Computed values

According to RPBE at r2SCAN's lattice, S on O's site in monoclinic ZrO2 in P21/c (charge 0, at a 3-fold site of O, C1 symmetry) has an interatomic distance d_S–Zr from the defect S, averaged over 2 adjacent Zr atoms of 2.406 angstrom.